With r2SCAN meta-GGA, we obtain for a free-standing (100) nanofilm (thickness 1.1 nm) of molybdenum (Mo) (space group Im-3m, No. 229) (7-atomic-layer slab, ordered N adsorption on the top side at 10.1 × 10¹⁴ atoms/cm², conduction along [001] at 300 K, site-projected within atomic spheres) (remark: magnetic here, unlike the bulk, perhaps spuriously; another spin state competes) a ballistic conductance fraction on the N adatoms of 2.0 %, a fraction of the ballistic conductance carried by layer 1 from the top of 23.6 %, a fraction of the ballistic conductance carried by layer 2 from the top of 7.8 %, a fraction of the ballistic conductance carried by layer 3 from the top of 11.3 %, a fraction of the ballistic conductance carried by layer 4 from the top of 6.9 % and a fraction of the ballistic conductance carried by layer 5 from the top of 13.0 %.
Calculations on a free-standing (10-10) nanofilm (thickness 0.84 nm) of molybdenum phosphide (MoP) (space group P-6m2, No. 187) (thickness: 6 atomic layers, non-equivalent faces, top termination: P, top-side adsorbate: Cl (ordered, 9.7 atoms/nm²), T = 300 K, J ∥ [0001], projection: atomic spheres) with r2SCAN meta-GGA (remark: the adsorbed atoms are so close that they probably repel and overlap) yield a ballistic conductance projected onto layer 6 from the top (Mo), normalised to the total of 40.0 %.
Calculations on a free-standing (111) nanofilm (thickness 1.84 nm) of cobalt disilicide (CoSi2) (space group Fm-3m, No. 225) (18-atomic-layer slab, Si-terminated on both sides, unrelaxed spacing of 0.77 Å to the subsurface Co layer, ordered H adlayer (8.2 atoms/nm²) on the top surface, T = 300 K, transport along [10-1], projected onto atomic spheres) with r2SCAN meta-GGA yield a ballistic conductance projected onto layer 6 from the top (Si), normalised to the total of 1.5 %, a ballistic conductance projected onto layer 7 from the top (Si), normalised to the total of 1.5 %, a ballistic conductance projected onto layer 8 from the top (Co), normalised to the total of 12.9 %, a ballistic conductance projected onto layer 9 from the top (Si), normalised to the total of 1.8 %, a ballistic conductance projected onto layer 10 from the top (Si), normalised to the total of 1.7 % and a ballistic conductance projected onto layer 11 from the top (Co), normalised to the total of 15.0 %.
With r2SCAN meta-GGA, we obtain for a free-standing (100) nanofilm (thickness 1.79 nm) of copper (Cu) (space group Fm-3m, No. 225) (10 ML, T = 300 K, I ∥ [011], atomic-sphere projection) a fraction of the ballistic conductance carried by layer 1 from the top of 9.3 %, a fraction of the ballistic conductance carried by layer 2 from the top of 9.9 %, a fraction of the ballistic conductance carried by layer 3 from the top of 10.2 %, a fraction of the ballistic conductance carried by layer 4 from the top of 10.4 % and a fraction of the ballistic conductance carried by layer 5 from the top of 10.2 %.